Relaxed structures from a DFT study of interstitial F at the C core of the basal 90° Shockley partial in SiC (P63mc)

They can include metastable forms and reference structures, such as a clean host or a free molecule. Learned potentials proposed many of the starting structures, and made any amorphous part.

The defect in the dipole's cell (C448FSi448, charge -1), relaxed in r2SCAN:
897
Lattice="19.5527 -20.1928 -1.5565 17.7566 20.1928 1.5522 0 0 12.3107" pbc="T T T"
C 8.895 -5.508 -0.067
C 10.692 -3.068 -0.053
C 17.578 -17.966 -0.01
Si 19.371 -17.343 -0.003
C 19.455 -15.449 -0.005
Si 15.939 -14.797 -0.008
Si 21.245 -14.824 -0.004
C 15.971 -12.907 -0.01
C 21.284 -12.92 -0.007
Si 14.207 -12.278 -0.012
Si 19.513 -12.289 -0.008
Si 24.854 -12.307 -0.013
C 14.207 -10.407 -0.014
C 19.522 -10.396 -0.011
C 24.866 -10.394 -0.01
Si 12.43 -9.795 -0.016
Si 17.743 -9.767 -0.012
Si 23.085 -9.754 -0.01
Si 28.434 -9.757 -0.012
C 12.415 -7.926 -0.022
C 17.722 -7.875 -0.014
C 23.077 -7.843 -0.01
C 28.443 -7.827 -0.007
Si 8.887 -7.351 -0.036
Si 14.172 -7.288 -0.015
Si 19.49 -7.241 -0.013
Si 24.858 -7.196 -0.008
Si 30.236 -7.203 -0.015
C 14.135 -5.415 -0.014
C 19.438 -5.351 -0.013
C 24.83 -5.284 -0.004
C 30.261 -5.286 -0.019
Si 10.653 -4.893 -0.04
Si 5.417 -4.81 -0.02
Si 15.873 -4.749 -0.014
Si 21.201 -4.706 -0.013
Si 32.082 -4.688 -0.009
Si 26.619 -4.617 0.031
C 5.494 -2.925 -0.009
C 15.774 -2.857 -0.008
C 21.086 -2.811 -0.016
C 32.162 -2.783 -0.014
Si 13.979 -2.258 -0.019
Si 3.797 -2.239 0.017
Si 19.264 -2.198 -0.013
Si 24.641 -2.115 0.01
Si 30.375 -2.107 -0.027
C 13.734 -0.367 -0.001
C 19.053 -0.313 -0.01
C 36.008 -0.304 0
C 26.563 -2.683 0.091
C 4.059 -0.347 0.078
Si 5.954 0.223 0.13
F 8.505 0.168 0.214
Si 27.168 0.536 0.37
C 8.108 -2.979 1.342
Si 8.045 -4.842 1.446
Si 25.077 0.534 1.401
C 20.23 -17.98 1.539
C 22.12 -15.464 1.537
C 16.806 -15.434 1.53
Si 18.585 -14.809 1.532
Si 23.921 -14.848 1.533
C 13.326 -12.886 1.528
C 18.624 -12.913 1.53
C 23.954 -12.934 1.529
Si 16.858 -12.283 1.528
Si 22.179 -12.294 1.531
C 11.55 -10.415 1.524
C 16.862 -10.401 1.526
C 22.192 -10.393 1.529
C 27.54 -10.401 1.527
Si 9.773 -9.807 1.523
Si 15.085 -9.779 1.525
Si 20.409 -9.762 1.528
Si 25.761 -9.75 1.529
C 9.766 -7.945 1.511
C 15.066 -7.898 1.521
C 20.393 -7.862 1.527
C 25.763 -7.828 1.531
Si 11.53 -7.326 1.52
Si 16.825 -7.258 1.524
Si 22.167 -7.225 1.528
Si 27.55 -7.185 1.536
C 11.508 -5.469 1.52
C 6.269 -5.445 1.517
C 16.775 -5.373 1.524
C 22.12 -5.33 1.528
C 27.557 -5.266 1.547
Si 13.235 -4.785 1.516
Si 18.526 -4.726 1.525
Si 23.892 -4.675 1.532
Si 29.385 -4.654 1.534
C 2.889 -2.871 1.549
C 13.151 -2.887 1.523
C 18.412 -2.833 1.526
C 23.775 -2.781 1.533
C 29.454 -2.758 1.534
Si 6.389 -2.357 1.537
Si 11.359 -2.314 1.493
Si 16.605 -2.217 1.528
Si 21.938 -2.175 1.528
Si 33.117 -2.173 1.53
C 11.045 -0.403 1.536
C 16.376 -0.331 1.541
C 21.691 -0.293 1.525
C 33.357 -0.281 1.503
Si 14.541 0.282 1.549
Si 19.89 0.328 1.532
Si 35.159 0.335 1.528
Si 29.925 0.394 1.525
C 14.374 2.178 1.539
C 19.724 2.22 1.535
C 24.91 2.385 1.549
Si 10.769 2.808 1.538
Si 16.147 2.82 1.536
Si 21.467 2.865 1.535
Si 31.857 2.893 1.546
C 5.252 4.699 1.548
C 10.701 4.697 1.537
C 16.066 4.712 1.538
C 21.396 4.749 1.542
C 31.921 4.777 1.545
Si 7.058 5.314 1.524
Si 12.478 5.332 1.538
Si 17.836 5.354 1.539
Si 23.146 5.403 1.549
Si 28.426 5.456 1.548
C 7.079 7.238 1.534
C 12.45 7.239 1.541
C 17.799 7.25 1.542
C 23.119 7.281 1.546
C 28.426 7.318 1.542
Si 10.657 7.86 1.54
Si 16.014 7.871 1.542
Si 21.342 7.887 1.544
Si 26.651 7.914 1.547
C 10.66 9.779 1.544
C 16.008 9.766 1.544
C 21.33 9.763 1.544
C 26.645 9.772 1.538
Si 14.232 10.405 1.545
Si 19.56 10.397 1.544
Si 24.869 10.383 1.54
C 24.869 12.247 1.536
C 14.253 12.311 1.549
C 19.574 12.287 1.547
Si 16.043 12.931 1.548
Si 21.352 12.9 1.543
C 21.392 14.78 1.547
Si 27.661 -2.093 1.607
C 1.342 -0.317 1.557
Si 3.156 0.3 1.575
Si 9.318 0.369 1.578
C 3.356 2.194 1.562
C 8.983 2.22 1.555
C 30.082 2.287 1.559
Si 5.19 2.792 1.562
Si 26.661 2.99 1.601
C 26.664 4.844 1.573
C 16.097 14.824 1.552
Si 17.895 15.45 1.553
C 18.004 17.346 1.561
Si 16.257 17.994 1.557
C 28.154 -0.24 1.737
C 6.7 -0.528 1.835
C 8.217 -0.531 2.65
Si 8.802 -2.352 2.928
Si 8.884 -7.33 3.043
C 8.878 -5.469 3.018
Si 10.618 -4.83 3.04
C 10.573 -2.934 3.043
Si 24.682 -2.119 3.042
C 24.409 -0.237 2.997
C 30.818 -0.249 3.016
Si 22.553 0.36 3.043
Si 7.929 2.779 3.045
C 17.573 -17.965 3.07
Si 19.367 -17.342 3.076
C 19.452 -15.448 3.073
Si 15.95 -14.784 3.07
Si 21.242 -14.823 3.074
C 15.978 -12.9 3.068
C 21.283 -12.919 3.07
Si 14.209 -12.28 3.068
Si 19.512 -12.289 3.07
Si 24.853 -12.304 3.067
C 14.208 -10.409 3.064
C 19.521 -10.396 3.067
C 24.866 -10.392 3.068
Si 12.432 -9.797 3.061
Si 17.743 -9.768 3.065
Si 23.084 -9.754 3.068
Si 28.434 -9.755 3.069
C 12.42 -7.931 3.053
C 17.722 -7.876 3.063
C 23.077 -7.843 3.067
C 28.443 -7.826 3.076
Si 14.173 -7.284 3.056
Si 19.49 -7.242 3.065
Si 24.859 -7.198 3.069
Si 30.236 -7.203 3.078
C 14.133 -5.406 3.052
C 19.437 -5.353 3.064
C 24.832 -5.287 3.068
C 30.263 -5.287 3.086
Si 5.417 -4.816 3.07
Si 15.872 -4.747 3.06
Si 21.199 -4.708 3.066
Si 32.089 -4.696 3.076
Si 26.622 -4.62 3.076
C 5.5 -2.944 3.084
C 15.766 -2.853 3.063
C 21.08 -2.815 3.065
C 32.182 -2.802 3.081
C 26.572 -2.688 3.078
Si 13.968 -2.251 3.064
Si 3.79 -2.249 3.089
Si 19.262 -2.199 3.065
Si 30.412 -2.111 3.071
C 13.675 -0.367 3.108
C 3.951 -0.347 3.129
C 19.04 -0.315 3.061
C 35.996 -0.302 3.078
Si 0.499 0.32 3.098
Si 17.236 0.311 3.068
Si 32.562 0.36 3.054
C 6.064 2.146 3.098
C 11.664 2.128 3.09
C 17.068 2.204 3.071
C 22.353 2.246 3.076
C 32.709 2.254 3.079
C 27.525 2.375 3.148
Si 2.488 2.83 3.102
Si 13.454 2.784 3.085
Si 18.822 2.843 3.071
Si 24.069 2.929 3.098
Si 34.485 2.869 3.08
Si 29.276 2.997 3.093
C 7.945 4.683 3.062
C 13.378 4.686 3.079
C 18.74 4.73 3.077
C 24.03 4.799 3.099
C 29.3 4.848 3.083
Si 9.759 5.297 3.075
Si 15.158 5.336 3.08
Si 20.5 5.373 3.08
Si 25.782 5.444 3.106
Si 31.07 5.434 3.083
C 9.76 7.222 3.081
C 15.124 7.241 3.081
C 20.463 7.261 3.082
C 25.77 7.309 3.09
Si 7.978 7.871 3.078
Si 13.336 7.866 3.083
Si 18.684 7.879 3.081
Si 23.995 7.904 3.085
Si 29.31 7.916 3.081
C 13.334 9.772 3.085
C 18.673 9.765 3.082
C 23.985 9.769 3.08
Si 11.555 10.423 3.084
Si 16.901 10.4 3.083
Si 22.215 10.394 3.081
C 11.57 12.347 3.087
C 16.921 12.298 3.086
C 22.223 12.273 3.081
Si 18.703 12.919 3.086
Si 23.999 12.878 3.073
Si 13.369 12.953 3.086
C 18.756 14.808 3.09
C 13.412 14.853 3.088
Si 20.545 15.429 3.089
Si 15.224 15.468 3.09
C 15.327 17.366 3.092
Si 18.914 17.979 3.101
Si 5.74 0.245 3.193
Si 11.801 0.22 3.152
Si 27.874 0.564 3.443
Si 8.275 0.215 4.398
C 8.056 -3.004 4.517
Si 29.968 0.539 4.474
C 20.226 -17.978 4.616
Si 22.034 -17.359 4.624
C 22.117 -15.461 4.614
C 16.805 -15.436 4.609
Si 18.585 -14.811 4.612
Si 23.917 -14.844 4.612
C 13.323 -12.893 4.606
C 18.624 -12.914 4.609
C 23.952 -12.932 4.607
Si 16.858 -12.283 4.608
Si 22.178 -12.294 4.609
C 11.549 -10.415 4.599
C 16.861 -10.4 4.605
C 22.191 -10.392 4.607
C 27.54 -10.402 4.606
Si 9.773 -9.806 4.597
Si 15.085 -9.777 4.601
Si 20.41 -9.761 4.606
Si 25.761 -9.75 4.607
C 9.766 -7.942 4.582
C 15.066 -7.894 4.596
C 20.395 -7.86 4.604
C 25.761 -7.826 4.609
Si 11.53 -7.324 4.583
Si 16.825 -7.257 4.6
Si 22.17 -7.222 4.606
Si 27.545 -7.176 4.615
C 6.261 -5.464 4.602
C 11.511 -5.462 4.57
C 16.774 -5.373 4.598
C 22.127 -5.324 4.605
C 27.535 -5.242 4.626
Si 8.024 -4.861 4.565
Si 13.248 -4.799 4.592
Si 18.526 -4.727 4.602
Si 23.904 -4.668 4.605
Si 29.339 -4.603 4.61
C 2.89 -2.866 4.629
C 13.182 -2.917 4.596
C 18.412 -2.834 4.602
C 23.81 -2.766 4.596
C 29.336 -2.63 4.606
Si 11.41 -2.365 4.61
Si 6.37 -2.301 4.632
Si 16.609 -2.218 4.601
Si 21.95 -2.173 4.596
Si 33.128 -2.174 4.612
C 1.341 -0.317 4.647
C 16.397 -0.332 4.605
C 21.693 -0.293 4.572
C 33.358 -0.282 4.609
Si 14.581 0.285 4.616
Si 19.89 0.328 4.59
Si 35.157 0.336 4.621
Si 25.117 0.386 4.597
C 8.776 2.091 4.55
C 3.359 2.192 4.648
C 14.399 2.181 4.612
C 19.72 2.22 4.608
C 24.957 2.284 4.63
C 30.14 2.389 4.622
Si 10.675 2.684 4.611
Si 16.161 2.823 4.612
Si 21.461 2.865 4.612
Si 31.891 2.935 4.62
C 10.653 4.625 4.615
C 5.251 4.701 4.631
C 16.073 4.714 4.616
C 21.393 4.75 4.618
C 26.662 4.831 4.648
C 31.941 4.806 4.62
Si 7.056 5.319 4.613
Si 12.452 5.298 4.617
Si 17.84 5.357 4.617
Si 23.14 5.416 4.625
Si 28.425 5.445 4.631
C 7.077 7.241 4.617
C 12.437 7.22 4.618
C 17.801 7.252 4.619
C 23.115 7.29 4.623
C 28.425 7.312 4.622
Si 10.654 7.862 4.62
Si 16.016 7.872 4.62
Si 21.341 7.892 4.62
Si 26.651 7.914 4.626
C 10.659 9.779 4.622
C 16.009 9.767 4.622
C 21.329 9.768 4.62
C 26.644 9.773 4.615
Si 14.232 10.408 4.623
Si 19.56 10.398 4.621
Si 24.871 10.388 4.616
C 14.253 12.314 4.625
C 19.574 12.286 4.624
C 24.87 12.256 4.612
Si 16.043 12.932 4.625
Si 21.351 12.9 4.622
C 16.097 14.826 4.628
C 21.392 14.778 4.625
Si 17.895 15.451 4.63
C 18.003 17.349 4.637
Si 16.254 17.994 4.633
Si 27.379 -2.064 4.673
C 6.536 -0.398 4.747
Si 3.155 0.298 4.679
Si 5.194 2.794 4.65
Si 26.667 2.971 4.675
C 11.01 -0.53 4.805
C 26.892 -0.233 4.798
C 9.481 -0.554 5.529
Si 8.974 -2.39 6.009
C 17.577 -17.966 6.147
Si 15.94 -14.797 6.147
C 15.972 -12.908 6.145
C 21.284 -12.92 6.149
Si 14.207 -12.279 6.143
Si 19.513 -12.289 6.147
Si 24.853 -12.307 6.145
C 14.207 -10.408 6.139
C 19.522 -10.396 6.144
C 24.866 -10.394 6.146
Si 12.431 -9.797 6.136
Si 17.744 -9.767 6.142
Si 23.084 -9.754 6.146
Si 28.435 -9.757 6.145
C 12.418 -7.929 6.125
C 17.723 -7.875 6.139
C 23.077 -7.843 6.145
C 28.443 -7.827 6.149
Si 8.885 -7.345 6.124
Si 14.173 -7.287 6.134
Si 19.491 -7.242 6.142
Si 24.858 -7.196 6.148
Si 30.236 -7.203 6.141
C 8.892 -5.498 6.099
C 14.136 -5.411 6.132
C 19.439 -5.352 6.14
C 30.261 -5.286 6.136
Si 10.649 -4.892 6.127
Si 5.416 -4.811 6.143
Si 15.876 -4.751 6.137
Si 21.202 -4.706 6.142
Si 32.082 -4.688 6.146
C 10.662 -3.062 6.126
C 15.781 -2.86 6.14
C 21.088 -2.811 6.137
C 32.162 -2.783 6.141
Si 13.993 -2.257 6.14
Si 19.268 -2.199 6.138
Si 30.375 -2.107 6.128
C 19.059 -0.313 6.138
C 24.231 -0.262 6.1
C 30.641 -0.217 6.08
Si 17.245 0.31 6.146
Si 22.487 0.35 6.124
Si 32.495 0.37 6.127
C 11.691 2.12 6.138
C 22.344 2.245 6.147
Si 7.944 2.737 6.125
Si 13.465 2.792 6.146
C 7.952 4.661 6.144
Si 19.37 -17.343 6.155
C 19.455 -15.449 6.152
Si 21.244 -14.824 6.154
C 24.83 -5.284 6.151
Si 26.619 -4.617 6.187
C 5.49 -2.933 6.154
C 26.563 -2.683 6.246
Si 3.791 -2.24 6.178
Si 24.641 -2.115 6.165
C 13.783 -0.368 6.16
C 4.008 -0.343 6.236
C 36.003 -0.304 6.155
Si 11.979 0.219 6.203
Si 0.49 0.321 6.176
C 6.083 2.153 6.204
C 17.071 2.204 6.151
C 32.698 2.255 6.158
C 27.513 2.352 6.226
Si 18.825 2.841 6.151
Si 24.064 2.933 6.152
Si 29.267 2.945 6.176
Si 34.481 2.866 6.162
C 13.383 4.689 6.153
C 18.742 4.729 6.156
C 24.027 4.801 6.157
C 29.293 4.817 6.169
Si 9.758 5.288 6.153
Si 15.16 5.339 6.153
Si 20.501 5.373 6.158
Si 25.782 5.441 6.18
Si 31.063 5.423 6.161
C 9.759 7.218 6.156
C 15.125 7.242 6.157
C 20.464 7.262 6.159
C 25.769 7.307 6.166
Si 7.978 7.871 6.157
Si 13.336 7.862 6.156
Si 18.685 7.879 6.159
Si 23.995 7.904 6.162
Si 29.31 7.918 6.158
C 13.336 9.768 6.159
C 18.674 9.765 6.16
C 23.985 9.769 6.157
Si 11.557 10.418 6.162
Si 16.901 10.4 6.161
Si 22.214 10.392 6.159
C 11.576 12.336 6.165
C 16.92 12.299 6.164
C 22.22 12.269 6.16
Si 18.704 12.92 6.164
Si 23.996 12.869 6.155
Si 13.371 12.95 6.166
C 13.418 14.849 6.17
C 18.755 14.809 6.168
Si 20.545 15.43 6.168
Si 15.227 15.467 6.169
C 15.333 17.364 6.173
Si 18.913 17.979 6.181
Si 5.863 0.25 6.307
Si 27.168 0.536 6.525
Si 9.395 0.213 7.339
Si 8.05 -4.833 7.632
C 8.118 -2.983 7.579
Si 25.076 0.534 7.556
C 8.983 2.122 7.579
C 20.23 -17.98 7.698
C 22.12 -15.465 7.696
C 16.806 -15.434 7.686
Si 23.922 -14.851 7.692
Si 18.585 -14.809 7.688
C 13.327 -12.887 7.683
C 18.624 -12.914 7.686
C 23.954 -12.937 7.687
Si 16.858 -12.284 7.683
Si 22.18 -12.295 7.687
C 11.552 -10.418 7.677
C 16.862 -10.401 7.68
C 22.192 -10.393 7.685
C 27.541 -10.404 7.683
Si 9.774 -9.812 7.676
Si 15.086 -9.781 7.678
Si 20.409 -9.762 7.684
Si 25.762 -9.752 7.685
C 9.769 -7.954 7.661
C 15.067 -7.901 7.672
C 20.392 -7.862 7.682
C 25.763 -7.829 7.686
Si 11.536 -7.34 7.668
Si 16.826 -7.259 7.677
Si 22.167 -7.225 7.684
Si 27.55 -7.185 7.692
C 11.522 -5.493 7.662
C 6.27 -5.449 7.676
C 16.778 -5.375 7.675
C 22.119 -5.33 7.683
C 27.557 -5.266 7.703
Si 13.245 -4.797 7.671
Si 18.529 -4.728 7.679
Si 23.892 -4.675 7.687
Si 29.385 -4.655 7.689
C 2.881 -2.873 7.704
C 13.187 -2.905 7.674
C 18.421 -2.835 7.677
C 23.775 -2.781 7.688
C 29.454 -2.758 7.69
Si 6.4 -2.358 7.695
Si 11.404 -2.342 7.668
Si 16.62 -2.219 7.679
Si 21.937 -2.175 7.683
Si 33.117 -2.173 7.685
C 11.151 -0.44 7.722
C 1.327 -0.317 7.717
C 16.41 -0.333 7.689
C 21.69 -0.293 7.68
C 33.357 -0.281 7.659
Si 3.133 0.301 7.739
Si 14.596 0.283 7.705
Si 19.89 0.327 7.686
Si 35.158 0.335 7.685
Si 29.925 0.394 7.68
C 3.347 2.196 7.721
C 14.39 2.179 7.691
C 19.723 2.22 7.691
C 30.082 2.286 7.714
C 24.909 2.385 7.704
Si 5.179 2.799 7.721
Si 10.76 2.762 7.671
Si 16.155 2.822 7.691
Si 21.467 2.864 7.691
Si 31.858 2.892 7.701
C 5.246 4.704 7.707
C 10.694 4.669 7.689
C 16.07 4.714 7.693
C 21.396 4.748 7.697
C 26.664 4.844 7.728
C 31.921 4.777 7.7
Si 7.056 5.312 7.683
Si 12.472 5.32 7.694
Si 17.839 5.356 7.694
Si 23.146 5.403 7.704
Si 28.425 5.456 7.703
C 7.077 7.237 7.693
C 12.447 7.232 7.696
C 17.8 7.251 7.697
C 23.119 7.281 7.701
C 28.426 7.318 7.696
Si 10.656 7.858 7.696
Si 16.014 7.871 7.697
Si 21.343 7.888 7.699
Si 26.651 7.914 7.701
C 10.66 9.777 7.7
C 16.009 9.766 7.699
C 21.331 9.765 7.698
C 26.645 9.772 7.691
Si 14.231 10.404 7.7
Si 19.561 10.397 7.699
Si 24.87 10.385 7.695
C 24.869 12.25 7.692
C 14.253 12.311 7.704
C 19.574 12.286 7.702
Si 16.043 12.93 7.704
Si 21.352 12.9 7.7
C 16.096 14.824 7.707
C 21.392 14.779 7.703
Si 17.894 15.45 7.708
C 18.002 17.346 7.716
Si 16.255 17.994 7.712
Si 27.661 -2.092 7.763
Si 26.661 2.99 7.756
C 6.667 -0.502 7.867
C 28.154 -0.24 7.892
C 8.139 -0.45 8.501
C 17.573 -17.965 9.227
Si 19.367 -17.342 9.233
C 19.452 -15.448 9.229
Si 15.95 -14.784 9.225
Si 21.243 -14.823 9.231
C 15.978 -12.9 9.224
C 21.283 -12.92 9.226
Si 14.21 -12.281 9.223
Si 19.512 -12.289 9.225
Si 24.857 -12.311 9.222
C 14.21 -10.41 9.219
C 19.521 -10.397 9.223
C 24.868 -10.397 9.224
Si 12.434 -9.802 9.216
Si 17.742 -9.768 9.221
Si 23.086 -9.756 9.224
Si 28.434 -9.757 9.224
C 12.423 -7.938 9.207
C 17.721 -7.876 9.218
C 23.077 -7.844 9.223
C 28.443 -7.827 9.232
Si 8.887 -7.348 9.196
Si 14.176 -7.292 9.209
Si 19.489 -7.243 9.22
Si 24.859 -7.198 9.224
Si 30.236 -7.203 9.233
C 8.889 -5.503 9.171
C 14.144 -5.421 9.203
C 19.436 -5.353 9.22
C 24.832 -5.288 9.224
C 30.263 -5.287 9.241
Si 10.632 -4.861 9.183
Si 5.414 -4.817 9.222
Si 15.879 -4.752 9.213
Si 21.199 -4.708 9.222
Si 32.089 -4.696 9.232
Si 26.622 -4.62 9.231
C 10.633 -3.023 9.169
C 5.489 -2.943 9.229
C 15.791 -2.86 9.213
C 21.081 -2.816 9.221
C 32.182 -2.802 9.237
C 26.571 -2.687 9.233
Si 14.003 -2.259 9.215
Si 3.786 -2.25 9.241
Si 8.92 -2.212 9.214
Si 19.263 -2.201 9.221
Si 24.681 -2.12 9.197
Si 30.412 -2.112 9.227
C 13.757 -0.37 9.244
C 19.045 -0.317 9.22
C 35.994 -0.302 9.237
C 24.408 -0.238 9.153
C 30.818 -0.25 9.172
Si 17.243 0.308 9.229
Si 22.551 0.359 9.199
Si 32.562 0.36 9.21
C 6.07 2.13 9.239
C 11.678 2.112 9.227
C 17.068 2.203 9.229
C 22.353 2.246 9.232
C 32.709 2.254 9.234
Si 7.953 2.711 9.15
Si 13.455 2.783 9.233
Si 18.822 2.842 9.228
Si 34.485 2.869 9.237
Si 29.276 2.997 9.249
C 7.957 4.644 9.197
C 13.381 4.685 9.232
C 18.741 4.729 9.232
C 29.3 4.848 9.238
Si 9.761 5.282 9.224
Si 15.158 5.336 9.234
Si 20.5 5.373 9.235
Si 31.07 5.434 9.238
C 9.76 7.214 9.233
C 15.124 7.241 9.236
C 20.464 7.261 9.236
C 25.77 7.308 9.245
Si 7.979 7.866 9.233
Si 13.335 7.863 9.237
Si 18.684 7.878 9.236
Si 23.994 7.903 9.24
Si 29.311 7.915 9.236
C 13.334 9.77 9.24
C 18.673 9.765 9.237
C 23.985 9.767 9.234
Si 11.555 10.422 9.239
Si 16.901 10.4 9.238
Si 22.215 10.393 9.236
C 11.57 12.347 9.242
C 16.92 12.298 9.241
C 22.222 12.272 9.237
Si 18.702 12.919 9.241
Si 24 12.877 9.232
Si 13.369 12.953 9.241
C 18.753 14.807 9.245
C 13.412 14.853 9.243
Si 20.541 15.427 9.244
Si 15.224 15.467 9.246
C 15.327 17.366 9.248
C 3.953 -0.351 9.277
Si 5.751 0.227 9.305
Si 11.907 0.194 9.267
Si 0.498 0.32 9.259
C 27.525 2.375 9.303
Si 2.489 2.829 9.262
Si 24.069 2.929 9.254
C 24.03 4.799 9.254
Si 25.782 5.443 9.261
Si 18.909 17.978 9.257
Si 27.874 0.564 9.598
Si 8.35 0.184 10.297
C 8.02 -3.079 10.635
Si 29.968 0.539 10.629
C 9.769 -7.953 10.738
Si 11.533 -7.332 10.739
C 11.522 -5.479 10.726
Si 8.016 -4.894 10.698
Si 13.263 -4.816 10.743
C 13.235 -2.953 10.743
Si 11.471 -2.404 10.71
C 21.691 -0.293 10.73
Si 19.888 0.327 10.75
C 8.815 2.068 10.681
Si 10.683 2.676 10.742
C 20.23 -17.978 10.77
C 22.12 -15.463 10.768
C 16.804 -15.436 10.765
Si 23.923 -14.851 10.764
Si 18.584 -14.811 10.768
C 13.324 -12.893 10.762
C 18.624 -12.914 10.765
C 23.955 -12.937 10.761
Si 16.858 -12.283 10.763
Si 22.18 -12.295 10.763
C 11.552 -10.417 10.756
C 16.861 -10.4 10.761
C 22.192 -10.394 10.762
C 27.54 -10.405 10.759
Si 9.775 -9.812 10.753
Si 15.085 -9.778 10.758
Si 20.41 -9.761 10.761
Si 25.762 -9.751 10.762
C 15.065 -7.896 10.755
C 20.394 -7.86 10.76
C 25.762 -7.827 10.764
Si 16.824 -7.258 10.757
Si 22.17 -7.222 10.761
Si 27.545 -7.176 10.77
C 6.249 -5.483 10.753
C 16.774 -5.374 10.757
C 22.126 -5.325 10.761
C 27.535 -5.242 10.781
Si 18.526 -4.727 10.759
Si 23.903 -4.668 10.76
Si 29.339 -4.603 10.766
C 2.89 -2.867 10.784
C 18.414 -2.835 10.761
C 23.809 -2.766 10.752
C 29.336 -2.63 10.762
Si 6.385 -2.316 10.759
Si 16.611 -2.221 10.762
Si 21.949 -2.173 10.753
Si 33.128 -2.175 10.768
Si 27.379 -2.064 10.828
C 9.641 -0.986 10.776
C 11.135 -0.582 10.795
C 6.606 -0.424 10.827
C 1.353 -0.318 10.806
C 16.402 -0.334 10.77
C 33.357 -0.282 10.766
Si 3.178 0.294 10.835
Si 14.585 0.282 10.776
Si 35.157 0.336 10.778
Si 25.117 0.386 10.752
C 3.371 2.188 10.804
C 14.393 2.179 10.77
C 19.718 2.219 10.766
C 24.957 2.284 10.785
C 30.14 2.389 10.777
Si 5.215 2.773 10.802
Si 16.156 2.822 10.769
Si 21.46 2.864 10.768
Si 31.891 2.935 10.775
Si 26.667 2.971 10.83
C 10.659 4.623 10.764
C 5.26 4.685 10.786
C 16.072 4.713 10.771
C 21.393 4.75 10.774
C 26.662 4.831 10.804
C 31.941 4.806 10.776
Si 7.07 5.291 10.759
Si 12.453 5.297 10.768
Si 17.84 5.356 10.772
Si 23.14 5.416 10.781
Si 28.426 5.445 10.786
C 7.083 7.224 10.769
C 12.438 7.22 10.773
C 17.801 7.251 10.774
C 23.115 7.288 10.778
C 28.427 7.311 10.777
Si 10.655 7.859 10.772
Si 16.016 7.871 10.774
Si 21.34 7.89 10.775
Si 26.652 7.912 10.781
C 10.66 9.778 10.777
C 16.009 9.766 10.777
C 21.328 9.765 10.774
C 26.645 9.769 10.77
Si 14.232 10.407 10.777
Si 19.559 10.397 10.777
Si 24.87 10.382 10.771
C 24.869 12.247 10.767
C 14.253 12.314 10.78
C 19.572 12.285 10.779
Si 16.043 12.931 10.781
Si 21.35 12.898 10.777
C 16.096 14.825 10.784
C 21.389 14.777 10.78
Si 17.894 15.451 10.786
C 18.001 17.348 10.794
Si 16.253 17.994 10.79
C 26.892 -0.233 10.953
Si 9.03 -2.38 11.983
C 30.64 -0.217 12.236
C 24.231 -0.261 12.256
Si 11.898 0.22 12.304
Si 0.498 0.321 12.33
Si 17.235 0.309 12.31
Si 22.487 0.35 12.28
Si 32.495 0.37 12.283
C 11.665 2.131 12.295
C 17.066 2.203 12.31
C 22.344 2.245 12.303
C 32.697 2.255 12.313
Si 7.972 2.712 12.283
Si 2.489 2.832 12.333
Si 13.45 2.789 12.3
Si 18.822 2.84 12.308
Si 24.064 2.933 12.307
Si 29.267 2.945 12.331
Si 34.481 2.867 12.318
C 7.966 4.645 12.3
C 13.381 4.689 12.308
C 18.74 4.728 12.311
C 24.027 4.801 12.313
C 29.293 4.817 12.324
Si 9.765 5.289 12.301
Si 15.158 5.337 12.308
Si 20.5 5.372 12.313
Si 25.782 5.441 12.335
Si 31.063 5.422 12.316
C 9.761 7.218 12.31
C 15.125 7.241 12.312
C 20.464 7.261 12.315
C 25.77 7.306 12.322
Si 7.98 7.867 12.308
Si 13.337 7.865 12.31
Si 18.684 7.878 12.314
Si 23.994 7.902 12.318
Si 29.311 7.917 12.314
C 13.336 9.77 12.314
C 18.674 9.765 12.316
C 23.984 9.766 12.312
Si 11.557 10.418 12.316
Si 16.901 10.4 12.316
Si 22.211 10.387 12.314
C 11.576 12.335 12.32
C 16.92 12.298 12.319
C 22.214 12.262 12.315
Si 18.703 12.919 12.319
Si 23.989 12.858 12.308
Si 13.371 12.95 12.321
C 13.418 14.849 12.325
C 18.755 14.808 12.323
Si 20.544 15.43 12.322
Si 15.227 15.466 12.325
C 15.333 17.364 12.329
Si 18.915 17.979 12.337
C 6.115 2.13 12.363
C 27.513 2.352 12.382
